Calculated properties

Within HSE06+SOC, the InAs<sub>0.5625</sub>P<sub>0.3125</sub>Sb<sub>0.125</sub>/InAs heterojunction on InAs(001) is found to have a ΔE<sub>c</sub> (InAs relative to InAs<sub>0.5625</sub>P<sub>0.3125</sub>Sb<sub>0.125</sub>) of -0.127 eV, a ΔE<sub>v</sub> (InAs<sub>0.5625</sub>P<sub>0.3125</sub>Sb<sub>0.125</sub> relative to InAs) of 0.0631 eV, a computed bandgap of InAs<sub>0.5625</sub>P<sub>0.3125</sub>Sb<sub>0.125</sub> of 0.364 eV and a computed bandgap of InAs of 0.300 eV. ZnO/Mg0.375Zn0.625O on ZnO(0001) was studied in HSE06+SOC, where its ΔE<sub>c</sub> (Mg<sub>0.375</sub>Zn<sub>0.625</sub>O relative to ZnO) equals 0.509 eV, its computed bandgap of ZnO equals 2.47 eV and its computed bandgap of Mg<sub>0.375</sub>Zn<sub>0.625</sub>O equals 3.34 eV. Within HSE06+SOC, ZnS0.625Se0.375/ZnS0.3125Se0.6875 on Zn0.625Cd0.375S(001) is found to have a ΔE<sub>c</sub> (ZnS<sub>0.3125</sub>Se<sub>0.6875</sub> relative to ZnS<sub>0.625</sub>Se<sub>0.375</sub>) of -0.0590 eV, a ΔE<sub>v</sub> (ZnS<sub>0.625</sub>Se<sub>0.375</sub> relative to ZnS<sub>0.3125</sub>Se<sub>0.6875</sub>) of -0.161 eV, a computed bandgap of ZnS<sub>0.625</sub>Se<sub>0.375</sub> of 2.78 eV and a computed bandgap of ZnS<sub>0.3125</sub>Se<sub>0.6875</sub> of 2.56 eV. Within HSE06+SOC, the Si<sub>0.375</sub>Ge<sub>0.53125</sub>Sn<sub>0.09375</sub>/Si<sub>0.625</sub>Ge<sub>0.28125</sub>Sn<sub>0.09375</sub> heterojunction on Si(001) is found to have a ΔE<sub>c</sub> (Si<sub>0.625</sub>Ge<sub>0.28125</sub>Sn<sub>0.09375</sub> relative to Si<sub>0.375</sub>Ge<sub>0.53125</sub>Sn<sub>0.09375</sub>) of -0.0958 eV, a ΔE<sub>v</sub> (Si<sub>0.375</sub>Ge<sub>0.53125</sub>Sn<sub>0.09375</sub> relative to Si<sub>0.625</sub>Ge<sub>0.28125</sub>Sn<sub>0.09375</sub>) of 0.309 eV, a computed bandgap of Si<sub>0.375</sub>Ge<sub>0.53125</sub>Sn<sub>0.09375</sub> of 0.375 eV and a computed bandgap of Si<sub>0.625</sub>Ge<sub>0.28125</sub>Sn<sub>0.09375</sub> of 0.588 eV. Within HSE06+SOC, the Ge<sub>0.96875</sub>Si<sub>0.03125</sub>/Al<sub>0.75</sub>In<sub>0.25</sub>P heterojunction on Ge(110) (remark: this method failed a lab check: barrier for electrons) is found to have a ΔE<sub>c</sub> (Al0.75In0.25P relative to Ge0.96875Si0.03125) of -0.0444 eV. In0.125Ga0.875Sb/In0.3125Al0.5625Ga0.125Sb on GaSb(001) was studied in HSE06+SOC, where its ΔE<sub>c</sub> (In<sub>0.3125</sub>Al<sub>0.5625</sub>Ga<sub>0.125</sub>Sb relative to In<sub>0.125</sub>Ga<sub>0.875</sub>Sb) equals 0.528 eV, its ΔE<sub>v</sub> (In<sub>0.125</sub>Ga<sub>0.875</sub>Sb relative to In<sub>0.3125</sub>Al<sub>0.5625</sub>Ga<sub>0.125</sub>Sb) equals 0.176 eV, its computed bandgap of In<sub>0.125</sub>Ga<sub>0.875</sub>Sb equals 0.453 eV and its computed bandgap of In<sub>0.3125</sub>Al<sub>0.5625</sub>Ga<sub>0.125</sub>Sb equals 1.16 eV. Within a dielectric-dependent hybrid+SOC, β-Al1.25Ga0.75O3/β-AlIn0.5Ga0.5O3 on β-Al0.75Ga1.25O3(010) is found to have a ΔE<sub>c</sub> (β-AlIn<sub>0.5</sub>Ga<sub>0.5</sub>O<sub>3</sub> relative to β-Al<sub>1.25</sub>Ga<sub>0.75</sub>O<sub>3</sub>) of -1.43 eV, a computed bandgap of β-Al<sub>1.25</sub>Ga<sub>0.75</sub>O<sub>3</sub> of 6.59 eV and a computed bandgap of β-AlIn<sub>0.5</sub>Ga<sub>0.5</sub>O<sub>3</sub> of 5.19 eV. Within HSE06+SOC, the GaP<sub>0.0625</sub>As<sub>0.9375</sub>/Al<sub>0.9375</sub>Ga<sub>0.0625</sub>As<sub>0.375</sub>P<sub>0.625</sub> heterojunction on GaAs(110) is found to have a ΔE<sub>c</sub> (Al0.9375Ga0.0625As0.375P0.625 relative to GaP0.0625As0.9375) of -0.0805 eV, a ΔE<sub>v</sub> (GaP0.0625As0.9375 relative to Al0.9375Ga0.0625As0.375P0.625) of 0.721 eV, a computed bandgap of GaP0.0625As0.9375 of 1.35 eV and a computed bandgap of Al<sub>0.9375</sub>Ga<sub>0.0625</sub>As<sub>0.375</sub>P<sub>0.625</sub> of 1.99 eV. the Ga<sub>0.5</sub>In<sub>0.5</sub>P/In<sub>0.5625</sub>Al<sub>0.4375</sub>As<sub>0.125</sub>P<sub>0.875</sub> heterojunction on GaAs(001) was studied in HSE06+SOC, where its ΔE<sub>c</sub> (In0.5625Al0.4375As0.125P0.875 relative to Ga0.5In0.5P) equals 0.0939 eV, its ΔE<sub>v</sub> (Ga0.5In0.5P relative to In0.5625Al0.4375As0.125P0.875) equals 0.0899 eV, its computed bandgap of Ga0.5In0.5P equals 1.94 eV and its computed bandgap of In<sub>0.5625</sub>Al<sub>0.4375</sub>As<sub>0.125</sub>P<sub>0.875</sub> equals 2.12 eV. Within HSE06+SOC, the Al<sub>0.8125</sub>Ga<sub>0.1875</sub>As<sub>0.25</sub>Sb<sub>0.75</sub>/InSb<sub>0.25</sub>As<sub>0.75</sub> heterojunction on GaSb(001) is found to have a ΔE<sub>c</sub> (InSb0.25As0.75 relative to Al0.8125Ga0.1875As0.25Sb0.75) of -1.18 eV, a ΔE<sub>v</sub> (Al0.8125Ga0.1875As0.25Sb0.75 relative to InSb0.25As0.75) of -0.0865 eV, a computed bandgap of Al<sub>0.8125</sub>Ga<sub>0.1875</sub>As<sub>0.25</sub>Sb<sub>0.75</sub> of 1.32 eV and a computed bandgap of InSb0.25As0.75 of 0.0587 eV. the GaSb/Al<sub>0.9375</sub>Ga<sub>0.0625</sub>As<sub>0.125</sub>Sb<sub>0.875</sub> heterojunction on GaSb(001) was studied in HSE06+SOC, where its ΔE<sub>c</sub> (Al<sub>0.9375</sub>Ga<sub>0.0625</sub>As<sub>0.125</sub>Sb<sub>0.875</sub> relative to GaSb) equals 0.401 eV, its ΔE<sub>v</sub> (GaSb relative to Al<sub>0.9375</sub>Ga<sub>0.0625</sub>As<sub>0.125</sub>Sb<sub>0.875</sub>) equals 0.487 eV, its computed bandgap of GaSb equals 0.589 eV and its computed bandgap of Al<sub>0.9375</sub>Ga<sub>0.0625</sub>As<sub>0.125</sub>Sb<sub>0.875</sub> equals 1.48 eV. the BaZrO<sub>3</sub>/BaSn<sub>0.25</sub>Zr<sub>0.75</sub>O<sub>3</sub> heterojunction on BaZr<sub>0.5</sub>Sn<sub>0.5</sub>O<sub>3</sub>(001) was studied in a dielectric-dependent hybrid+SOC (remark: this method failed a lab check: barrier for electrons), where its ΔE<sub>c</sub> (BaSn0.25Zr0.75O3 relative to BaZrO3) equals 0.242 eV. the Ga<sub>0.5</sub>In<sub>0.5</sub>P/Al<sub>0.0625</sub>In<sub>0.9375</sub>P heterojunction on GaAs(001) was studied in HSE06+SOC, where its ΔE<sub>c</sub> (Al0.0625In0.9375P relative to Ga0.5In0.5P) equals -0.241 eV, its ΔE<sub>v</sub> (Ga0.5In0.5P relative to Al0.0625In0.9375P) equals -0.123 eV, its computed bandgap of Ga0.5In0.5P equals 1.94 eV and its computed bandgap of Al0.0625In0.9375P equals 1.58 eV. Within HSE06+SOC, the Al<sub>0.5</sub>In<sub>0.5</sub>As/Cd<sub>0.8125</sub>Hg<sub>0.1875</sub>S heterojunction on Hg<sub>0.3125</sub>Cd<sub>0.6875</sub>S(110) (remark: this method failed a lab check: barrier for electrons) is found to have a ΔE<sub>c</sub> (Cd0.8125Hg0.1875S relative to Al0.5In0.5As) of -0.652 eV. Within HSE06+SOC, the GaP/AlP heterojunction on In<sub>0.125</sub>Ga<sub>0.875</sub>P(001) is found to have a ΔE<sub>c</sub> (AlP relative to GaP) of -0.503 eV, a ΔE<sub>v</sub> (GaP relative to AlP) of 0.636 eV, a computed bandgap of GaP of 2.07 eV and a computed bandgap of AlP of 2.20 eV. Experiment gives the interface of AlP with GaP (zincblende) a valence band offset of 0.55 eV (GaP's edge is the higher). In0.375Al0.125Ga0.5As0.375Sb0.625/Al0.5Ga0.5As0.375Sb0.625 on InAs(001) was studied in HSE06+SOC, where its ΔE<sub>c</sub> (Al<sub>0.5</sub>Ga<sub>0.5</sub>As<sub>0.375</sub>Sb<sub>0.625</sub> relative to In<sub>0.375</sub>Al<sub>0.125</sub>Ga<sub>0.5</sub>As<sub>0.375</sub>Sb<sub>0.625</sub>) equals 0.505 eV, its ΔE<sub>v</sub> (In<sub>0.375</sub>Al<sub>0.125</sub>Ga<sub>0.5</sub>As<sub>0.375</sub>Sb<sub>0.625</sub> relative to Al<sub>0.5</sub>Ga<sub>0.5</sub>As<sub>0.375</sub>Sb<sub>0.625</sub>) equals 0.0917 eV, its computed bandgap of In<sub>0.375</sub>Al<sub>0.125</sub>Ga<sub>0.5</sub>As<sub>0.375</sub>Sb<sub>0.625</sub> equals 0.498 eV and its computed bandgap of Al<sub>0.5</sub>Ga<sub>0.5</sub>As<sub>0.375</sub>Sb<sub>0.625</sub> equals 1.09 eV. Within HSE06+SOC, GaSb/In0.8125Ga0.1875As0.9375Sb0.0625 on GaSb(001) is found to have a ΔE<sub>c</sub> (In<sub>0.8125</sub>Ga<sub>0.1875</sub>As<sub>0.9375</sub>Sb<sub>0.0625</sub> relative to GaSb) of -0.857 eV, a ΔE<sub>v</sub> (GaSb relative to In<sub>0.8125</sub>Ga<sub>0.1875</sub>As<sub>0.9375</sub>Sb<sub>0.0625</sub>) of 0.446 eV, a computed bandgap of GaSb of 0.589 eV and a computed bandgap of In<sub>0.8125</sub>Ga<sub>0.1875</sub>As<sub>0.9375</sub>Sb<sub>0.0625</sub> of 0.179 eV. the Sn<sub>0.125</sub>Si<sub>0.875</sub>/Ge<sub>0.59375</sub>Si<sub>0.40625</sub> heterojunction on Si<sub>0.25</sub>Ge<sub>0.75</sub>(001) was studied in HSE06+SOC, where its ΔE<sub>c</sub> (Ge0.59375Si0.40625 relative to Sn0.125Si0.875) equals 0.242 eV, its ΔE<sub>v</sub> (Sn0.125Si0.875 relative to Ge0.59375Si0.40625) equals -0.151 eV and its computed bandgap of Ge0.59375Si0.40625 equals 0.860 eV. Within HSE06+SOC, the AlSb<sub>0.25</sub>P<sub>0.75</sub>/Al<sub>0.4375</sub>Ga<sub>0.5625</sub>As<sub>0.5</sub>P<sub>0.5</sub> heterojunction on GaAs(001) is found to have a ΔE<sub>c</sub> (Al0.4375Ga0.5625As0.5P0.5 relative to AlSb0.25P0.75) of 0.302 eV, a ΔE<sub>v</sub> (AlSb0.25P0.75 relative to Al0.4375Ga0.5625As0.5P0.5) of 0.0570 eV, a computed bandgap of AlSb0.25P0.75 of 1.50 eV and a computed bandgap of Al<sub>0.4375</sub>Ga<sub>0.5625</sub>As<sub>0.5</sub>P<sub>0.5</sub> of 1.86 eV. Al0.125Ga0.875Sb/In0.125Ga0.875Sb on In0.0625Ga0.9375Sb(001) was studied in HSE06+SOC, where its ΔE<sub>c</sub> (In<sub>0.125</sub>Ga<sub>0.875</sub>Sb relative to Al<sub>0.125</sub>Ga<sub>0.875</sub>Sb) equals -0.158 eV, its ΔE<sub>v</sub> (Al<sub>0.125</sub>Ga<sub>0.875</sub>Sb relative to In<sub>0.125</sub>Ga<sub>0.875</sub>Sb) equals -0.0786 eV, its computed bandgap of Al<sub>0.125</sub>Ga<sub>0.875</sub>Sb equals 0.671 eV and its computed bandgap of In<sub>0.125</sub>Ga<sub>0.875</sub>Sb equals 0.435 eV. Within HSE06+SOC, Al0.8125Ga0.1875Sb/Al0.3125Ga0.6875Sb on GaSb(001) is found to have a ΔE<sub>c</sub> (Al<sub>0.3125</sub>Ga<sub>0.6875</sub>Sb relative to Al<sub>0.8125</sub>Ga<sub>0.1875</sub>Sb) of -0.164 eV, a ΔE<sub>v</sub> (Al<sub>0.8125</sub>Ga<sub>0.1875</sub>Sb relative to Al<sub>0.3125</sub>Ga<sub>0.6875</sub>Sb) of -0.223 eV, a computed bandgap of Al<sub>0.8125</sub>Ga<sub>0.1875</sub>Sb of 1.37 eV and a computed bandgap of Al<sub>0.3125</sub>Ga<sub>0.6875</sub>Sb of 0.984 eV. Within HSE06+SOC, the Zn<sub>0.5625</sub>Cd<sub>0.4375</sub>S<sub>0.3125</sub>Se<sub>0.6875</sub>/Zn<sub>0.25</sub>Cd<sub>0.4375</sub>Mg<sub>0.3125</sub>S<sub>0.3125</sub>Se<sub>0.6875</sub> heterojunction on InP(001) is found to have a ΔE<sub>c</sub> (Zn<sub>0.25</sub>Cd<sub>0.4375</sub>Mg<sub>0.3125</sub>S<sub>0.3125</sub>Se<sub>0.6875</sub> relative to Zn<sub>0.5625</sub>Cd<sub>0.4375</sub>S<sub>0.3125</sub>Se<sub>0.6875</sub>) of 0.134 eV, a ΔE<sub>v</sub> (Zn<sub>0.5625</sub>Cd<sub>0.4375</sub>S<sub>0.3125</sub>Se<sub>0.6875</sub> relative to Zn<sub>0.25</sub>Cd<sub>0.4375</sub>Mg<sub>0.3125</sub>S<sub>0.3125</sub>Se<sub>0.6875</sub>) of 0.263 eV, a computed bandgap of Zn<sub>0.5625</sub>Cd<sub>0.4375</sub>S<sub>0.3125</sub>Se<sub>0.6875</sub> of 1.89 eV and a computed bandgap of Zn<sub>0.25</sub>Cd<sub>0.4375</sub>Mg<sub>0.3125</sub>S<sub>0.3125</sub>Se<sub>0.6875</sub> of 2.29 eV. the GaSb<sub>0.5</sub>As<sub>0.5</sub>/Ga<sub>0.5</sub>In<sub>0.5</sub>As heterojunction on In<sub>0.9375</sub>Ga<sub>0.0625</sub>P(001) was studied in HSE06+SOC, where its ΔE<sub>c</sub> (Ga0.5In0.5As relative to GaSb0.5As0.5) equals -0.463 eV, its ΔE<sub>v</sub> (GaSb0.5As0.5 relative to Ga0.5In0.5As) equals 0.384 eV, its computed bandgap of GaSb0.5As0.5 equals 0.765 eV and its computed bandgap of Ga0.5In0.5As equals 0.687 eV. Within HSE06+SOC, the Al<sub>0.375</sub>In<sub>0.625</sub>As/GaSb heterojunction on GaSb(001) is found to have a ΔE<sub>c</sub> (GaSb relative to Al0.375In0.625As) of 0.419 eV, a ΔE<sub>v</sub> (Al0.375In0.625As relative to GaSb) of -0.628 eV, a computed bandgap of Al0.375In0.625As of 0.798 eV and a computed bandgap of GaSb of 0.589 eV. Within a dielectric-dependent hybrid+SOC, the NaTaO<sub>3</sub>/Ca<sub>0.5</sub>Pb<sub>0.5</sub>Hf<sub>0.25</sub>Ge<sub>0.75</sub>O<sub>3</sub> heterojunction on LaGaO<sub>3</sub>(001) (remark: this method failed a lab check: barrier for electrons) is found to have a ΔE<sub>c</sub> (Ca<sub>0.5</sub>Pb<sub>0.5</sub>Hf<sub>0.25</sub>Ge<sub>0.75</sub>O<sub>3</sub> relative to NaTaO<sub>3</sub>) of 0.466 eV. the InSb<sub>0.625</sub>As<sub>0.375</sub>/InSb heterojunction on InAs<sub>0.3125</sub>Sb<sub>0.6875</sub>(001) was studied in HSE06+SOC (remark: a layer has next to no gap), where its ΔE<sub>c</sub> (InSb relative to InSb0.625As0.375) equals 0.393 eV, its ΔE<sub>v</sub> (InSb0.625As0.375 relative to InSb) equals -0.221 eV, its computed bandgap of InSb0.625As0.375 equals -0.0606 eV and its computed bandgap of InSb equals 0.111 eV. the ZnSe/ZnSe<sub>0.25</sub>S<sub>0.75</sub> heterojunction on ZnS<sub>0.5</sub>Se<sub>0.5</sub>(001) was studied in HSE06+SOC, where its ΔE<sub>c</sub> (ZnSe0.25S0.75 relative to ZnSe) equals 0.107 eV, its ΔE<sub>v</sub> (ZnSe relative to ZnSe0.25S0.75) equals 0.499 eV, its computed bandgap of ZnSe equals 2.33 eV and its computed bandgap of ZnSe0.25S0.75 equals 2.93 eV. the Ge<sub>0.3125</sub>Si<sub>0.6875</sub>/Ge<sub>0.625</sub>Si<sub>0.375</sub> heterojunction on Si(110) was studied in HSE06+SOC, where its ΔE<sub>c</sub> (Ge0.625Si0.375 relative to Ge0.3125Si0.6875) equals 0.0637 eV, its ΔE<sub>v</sub> (Ge0.3125Si0.6875 relative to Ge0.625Si0.375) equals -0.336 eV, its computed bandgap of Ge0.3125Si0.6875 equals 0.848 eV and its computed bandgap of Ge0.625Si0.375 equals 0.575 eV. Si0.59375Ge0.40625/Si0.28125Ge0.71875 on Ge(001) was studied in HSE06+SOC, where its ΔE<sub>c</sub> (Si<sub>0.28125</sub>Ge<sub>0.71875</sub> relative to Si<sub>0.59375</sub>Ge<sub>0.40625</sub>) equals 0.319 eV, its ΔE<sub>v</sub> (Si<sub>0.59375</sub>Ge<sub>0.40625</sub> relative to Si<sub>0.28125</sub>Ge<sub>0.71875</sub>) equals -0.159 eV, its computed bandgap of Si<sub>0.59375</sub>Ge<sub>0.40625</sub> equals 0.614 eV and its computed bandgap of Si<sub>0.28125</sub>Ge<sub>0.71875</sub> equals 0.774 eV. Within HSE06+SOC, the Al<sub>0.6875</sub>In<sub>0.3125</sub>As/InP heterojunction on InP(110) is found to have a ΔE<sub>c</sub> (InP relative to Al0.6875In0.3125As) of -0.400 eV, a ΔE<sub>v</sub> (Al0.6875In0.3125As relative to InP) of 0.152 eV, a computed bandgap of Al0.6875In0.3125As of 1.63 eV and a computed bandgap of InP of 1.38 eV. the ZnTe<sub>0.875</sub>S<sub>0.125</sub>/Hg<sub>0.4375</sub>Cd<sub>0.4375</sub>Mg<sub>0.125</sub>S<sub>0.6875</sub>Se<sub>0.125</sub>Te<sub>0.1875</sub> heterojunction on InP(001) was studied in HSE06+SOC, where its ΔE<sub>c</sub> (Hg0.4375Cd0.4375Mg0.125S0.6875Se0.125Te0.1875 relative to ZnTe0.875S0.125) equals -1.60 eV, its ΔE<sub>v</sub> (ZnTe0.875S0.125 relative to Hg0.4375Cd0.4375Mg0.125S0.6875Se0.125Te0.1875) equals 0.464 eV, its computed bandgap of ZnTe0.875S0.125 equals 1.95 eV and its computed bandgap of Hg<sub>0.4375</sub>Cd<sub>0.4375</sub>Mg<sub>0.125</sub>S<sub>0.6875</sub>Se<sub>0.125</sub>Te<sub>0.1875</sub> equals 0.812 eV. the Ge/In<sub>0.375</sub>Al<sub>0.25</sub>Ga<sub>0.375</sub>P heterojunction on GaAs(110) was studied in HSE06+SOC (remark: this method failed a lab check: barrier for electrons), where its ΔE<sub>c</sub> (In<sub>0.375</sub>Al<sub>0.25</sub>Ga<sub>0.375</sub>P relative to Ge) equals 0.353 eV.